the aqueous oxidation of the Si-Sb bond of SiH2(OH)-SbH2 (a cluster model of antimony-doped silicon) by peracetic acid with HF, 3 further explicit waters, etchant at 1 mol/L, its parts already together, an alternative to the lowest path found, multistep oxidation | ωB97M-V/C-PCM//B3LYP-D4 (remark: this method missed its lab check; rough, as a constrained structure stands in for a saddle) | Gibbs free energy barrier at 25 °C (largest rise from the reactants or any preceding minimum) 90.7 kJ mol⁻¹
Co [P63/mmc], Bi on Co's site at the basal ⟨a⟩ edge dislocation, Burgers vector 1/3⟨11-20⟩, line along ⟨1-100⟩, glide plane (0001), one defect per 8.7 Å of line | RPBE | distance between Bi and its closest neighboring atom in the bulk 2.64 Å | Lowdin charge of Bi, bulk -0.36 e | m_Hirshfeld(Bi) in the bulk 0.08 Bohr magnetons
nickel monosilicide [Pnma, orthorhombic], I_{i} migration, I substituting for Si and displacing it when at rest, top saddle along the 3D diffusion path, I bonded to 2 Ni and 5 Si, host Ni/Si shifted off ideal lattice positions | r2SCAN | q_Bader(I) -0.34 e | volume of the I atom's Bader basin 22.6 Å3
α-quartz SiO2 [P3221], B on Si's site next to P on Si's site, net spin 1 μB at charge -1 and 0 μB at charge -2, in a metastable form at charge -1 | DD-r2SCAN (remark: one charge is never the lowest (negative U); the pair isn't bound at some charges; one vibration describes it poorly; such barriers missed their lab check, and real ones can be far lower) | classical activation energy for electron capture at charge -1, from the CC diagram 0.01 eV | electron capture barrier from Marcus theory (initial charge state -1) 0.01 eV | Marcus barrier for hole capture in charge state -2 1.66 eV
reaction MoO(PhEt)* → Mo(PhEt)* + O* on Mo(321) precovered with 13.2 O per nm², 1.67 nm² cell, PhEt: ethylbenzene | RPBE//rev-vdW-DF2 (remark: the layer has a lower arrangement that the search missed; the barrier may be too high, as the path starts above the reactants' lowest state) | activation barrier relative to the adsorbed reactant 1.56 eV
rhombohedral BaTiO3 [R3m], Ru on Ba's site, with the pure elements as reservoirs | r2SCAN with HSE06 band edges (remark: not checked against measurements) | formation energy with the Fermi level at midgap 7.41 eV | equilibrium charge state for a mid-gap Fermi level 2 e
silicon [Fd-3m, cubic], interstitial hafnium atom at a 90° Shockley partial dislocation, Burgers vector 1/6⟨112⟩, line along ⟨110⟩, glide plane (111), core structure: glide set, with the single-period reconstruction, one defect per 15.4 Å of line | HSE06 on r2SCAN geometries (remark: not checked against measurements) | stable q (core site, E_F − E_V = E_g/2) 1 e | most stable charge state in the bulk with the Fermi level at mid-gap 1 e | charge transition level ε(+2/+1) at the dislocation core, relative to the bulk VBM 0.37 eV | charge transition level ε(+1/0) at the dislocation core, relative to the bulk VBM 0.59 eV | ε(+3/+2) − E_VBM in the bulk 0.07 eV | ε(+2/+1) − E_VBM in the bulk 0.25 eV
amorphous indium-zinc oxide (1:2 In:Zn), O atom (bonded to 1 In and 3 Zn; 3.60 Å from the defect) at an O vacancy (charge 0; the missing O was bonded to 2 In and 1 Zn; nearest metals Zn at 1.6 Å, In at 1.7 Å, In at 1.8 Å, In at 3.3 Å and Zn at 3.6 Å) | HSE06 on r2SCAN geometries (remark: such values missed their lab check; a learned potential made the glass) | ¹⁷O QCC (C_Q) 2.37 MHz
amorphous In-Ga-Zn oxide (In:Ga:Zn = 3:2:1), O atom (bonded to 2 In and 2 Ga at 1.88 to 2.49 Å), defect-free, quenched sample 3 | HSE06 on r2SCAN geometries (remark: such values missed their lab check; a learned potential made the glass) | ¹⁷O QCC (C_Q) 5.25 MHz
amorphous gallium-zinc oxide (2:1 Ga:Zn), Zn atom (bonded to 5 O; 3.81 Å from the defect) at interstitial H (charge +1; as a hydroxyl; nearest metals Ga at 2.4 Å, Zn at 2.5 Å, Ga at 2.5 Å, Ga at 2.6 Å and Zn at 3.3 Å) | r2SCAN (remark: such values missed their lab check; a learned potential made the glass) | QCC C_Q for Zn-67 -23.2 MHz | quadrupolar asymmetry 0.72
N3 Nb4 [I4/mmm, tetragonal], Ir_{i} migration | r2SCAN | q_Bader(Ir) at the transition state -1.50 e | magnetic moment of Ir at the transition state 0 Bohr magnetons | defect relaxation volume in the saddle-point configuration 24.1 Å3 | shortest Ir–Nb separation in the transition-state geometry 2.33 Å | shortest Ir–N separation in the transition-state geometry 3.00 Å
tantalum mononitride [P-62m, hexagonal], platinum interstitial | PBEsol on r2SCAN geometries (remark: not checked against measurements; may not be converged with the cell's size; it pushes an atom of N off its site) | solution energy of Pt relative to bulk Pt 7.65 eV
amorphous Ga2O3, one N2 molecule, at one cell's lowest site, centred 0.77 Å from the nearest atom of the undisturbed glass, closest contact N to O 2.48 Å | PBE0-D3(BJ) on r2SCAN+rVV10 geometries (remark: not checked against measurements; a learned potential made the glass; bonds of the glass change) | energy of solution from the gas phase (negative if energetically favourable) 1.01 eV
c-Si (Fd-3m) at a substitutional Be doping level of 3.9×10²⁰ cm⁻³ (atomic fraction 0.781%), periodic neutral impurities, r2SCAN lattice of the undoped host, spin-orbit coupling neglected | HSE06 on r2SCAN geometries (remark: this method missed its lab check; the mass is rough, as the band is strongly mixed) | free-hole optical mass m_opt 0.393 m₀ | bare plasma energy 1.65 eV
gaseous RhOBr, name: bromooxorhodium | binary-encounter-Bethe (BEB) theory on G0W0 levels//ωB97X-D3(BJ) (remark: not checked against measurements) | total ionization cross section at an incident electron energy of 70 eV 11.3 Å² | total ionization cross section at an incident electron energy of 100 eV 11.1 Å² | total ionization cross section at an incident electron energy of 200 eV 9.00 Å² | total ionization cross section at an incident electron energy of 500 eV 5.42 Å² | total ionization cross section at an incident electron energy of 1000 eV 3.32 Å²
reaction Ti(N(CH3)2)2Cl2* + H* → Ti(N(CH3)2)2Cl* + HCl* on Si/Ti-terminated Ti5Si3(0001) | harmonic transition-state theory on optB88-vdW//rev-vdW-DF2 (remark: the same calculation in rev-vdW-DF2 missed its lab check on barriers; the program warned about an electronic state; the path's real top is probably higher; probably too high; only an estimate, as no saddle converged) | 200 °C forward rate constant per site at unit coverages, log10(k/s⁻¹) -14.8 | 300 °C forward rate constant per site at unit coverages, log10(k/s⁻¹) -9.4 | 400 °C forward rate constant per site at unit coverages, log10(k/s⁻¹) -5.5 | common logarithm of the rate constant of the back reaction in s⁻¹ per site, at 300 °C and unit coverages 9.5
reaction AlH* → Al* + H* on Al/Cu-terminated θ-CuAl2(101) | RPBE//rev-vdW-DF2 (remark: this method puts whole depositions too far uphill) | ΔE_r (each adsorbed species calculated separately) -0.23 eV
amorphous indium-zinc oxide (2:1 In:Zn), O atom (neighbours Zn at 1.92 Å (which has 3 O), In at 2.06 Å (6 O), In at 2.09 Å (4 O); 2.63 Å from the defect) at an O vacancy (charge +2; the missing O was bonded to 3 In; nearest metals In at 2.4 Å, In at 2.5 Å, Zn at 2.8 Å, In at 3.2 Å and In at 3.4 Å) | HSE06 ΔSCF on r2SCAN geometries (remark: not checked against measurements; a learned potential made the glass; without the cell's charged background, about 0.2 eV higher per unit of positive charge) | O 1s core-level binding energy shift relative to the O average in the defect-free film 0.46 eV
GaF3(01-12) with one added GaF3 unit, added Ga atom (originally bonded to 6 F) carrying 3 C2H5 (the surface has 3 F fewer), A = 2.01 nm² per surface cell | r2SCAN+rVV10 (remark: a state may be metastable) | QTAIM charge of the Ga atom 1.38 e | total Bader charge of the ligands -0.89 e | distance the Ga atom is displaced outwards 1.31 Å | shortest Ga-surface bond distance, d_min 2.00 Å | number of surface atoms still bonded to the Ga atom 1
O-precovered Ru(0001) (0.25 ML, hcp sites, 2×2), adsorbed product of the step MeOH → OMe* + H* (MeOH dissociates at a bond to H), coverage = 0.99/nm2 | r2SCAN on r2SCAN+rVV10 geometries (remark: the product may have lower forms) | work function Φ of the adsorbate/substrate system 4.67 eV
initially bare monoclinic HfO2(-111), then modified (added HBr: 0.8 per nm²), recoil ejection of HfBr from the surface, kick along the outward normal to the group HfBr as a whole with ligands that it shared with its neighbours, which has 6 Hf-O and 2 Br-Hf bonds to the surface and whose Hf lies 2.03 Å below the highest atom, 1.31 nm² cell at 0 K, one trajectory after a recoil of 22.89 eV, the departing fragment being the kicked atoms with any ligands that hung on them, less any that have broken away | r2SCAN molecular dynamics | Δz_frag at t = 116.8 fs 3.51 Å | Δz_frag at t = 142.3 fs 4.02 Å | Δz_frag at t = 169.3 fs 4.51 Å | Δz_frag at t = 200.8 fs 5.01 Å | Δz_frag at t = 233.8 fs 5.50 Å | Δz_frag at t = 269.8 fs 6.02 Å
amorphous HfAl2O5, reaction Al-O + H2 → Al-H + H-O of one molecule with one Al-O bond, at one 1.73 Å bond picked for a low product, with the attacked Al bonded to 4 O, and the leaving O to 3 Al at angles of 116° and 125° to the bond | r2SCAN+rVV10 (remark: not checked against measurements; a learned potential made the glass; the search is unsure in glasses with a metal) | ΔE(free molecule + empty glass → pre-reaction complex) 0.47 eV
the aqueous cleavage of the Si-O bond of Si(OH)2F-OH by HF with HCl, 3 further explicit waters, etchant at 1 mol/L, its parts already together, associative path | ωB97M-V/SMD//B3LYP-D4 (remark: this method missed its lab check) | electronic energy of the reactant complex relative to the isolated reactants -51.2 kJ mol⁻¹ | electronic energy of TS1 (Si–F bond formation and H transfer) relative to the separated reactants -28.0 kJ mol⁻¹ | electronic energy ΔE of the first intermediate (an adduct) with the separated reactants as zero -64.4 kJ mol⁻¹ | ΔE_elec of the H-transfer transition state TS2 vs. separated reactants -47.5 kJ mol⁻¹ | electronic energy of the adduct intermediate IM2 with respect to the separated reactants -70.0 kJ mol⁻¹ | E_elec(TS3, Si–O cleavage) − ΣE_elec(isolated reactants) -63.7 kJ mol⁻¹
PtSSe-on-PtSe2 bilayer with the PtSSe layer ordered S-Pt-Se upward, in the intermediate stacking midway between AbC AbC and AbC BcA, stacking listed bottom to top, anions in uppercase, layers strained to a common in-plane lattice constant | HSE06-D3(BJ) on r2SCAN+rVV10 geometries (remark: not checked against measurements; sensitive to the layer spacing, which this method didn't relax) | stacking energy relative to AbC AbC 95.50 meV per unit cell